Calculated properties

Within PBEsol, ordered Sr0.75Ca0.25Ge [Cm] is found to have a computed bandgap energy of 0.00 eV.

Cu3Au-type HfPt3 ((001) in-plane biaxial strain of -2.25%) was studied in SevenNet-0 (machine-learned potential), where its strain energy equals 12.88 meV atom⁻¹ and its average in-plane stress (σxx + σyy)/2 (tensile > 0) equals -5.875 GPa.

Within HSE06, ordered LiGaS1.5Se0.5 [C2] is found to have a mass density of 3.274 g/cc, a mean NN distance of 2.337 Å, a length of lattice vector a of 11.83 Å, a lattice parameter b of 5.615 Å, a c of 5.682 Å and a β (conventional cell) of 118.0 degrees.

Within r²SCAN, ordered CaSi0.5Ge0.5O3 [Pmc21] is found to have a harmonic mean of the directional hole effective masses of 5.526 m_e, a Hill-averaged shear modulus GH of 42.60 GPa, a Young's modulus E in the Hill approximation of 106.4 GPa, a Poisson's ratio (Voigt–Reuss–Hill average) of 0.248 and a longitudinal sound speed in the polycrystalline material of 5.948 km s⁻¹.

InGaSe2 [P3m1] (+1.5% shear strain between [11-20] and [0001]) was studied in rVV10, where its min. optical phonon freq. at Γ (imag. as negative) equals 18.63 cm⁻¹.

Within HSE06, RbLaIn2Cl6 [R3] is found to have a volume of 37.9 Å3/atom.

InGaTe3 [Cmc21] was studied in LDA, where its computed bandgap energy equals 0.26 eV.

NaTaOCl4 [C2] (-2.4% biaxial strain in the (100) plane) was studied in rVV10 (remark: doubtful), where its length of lattice vector a equals 12.45 Å.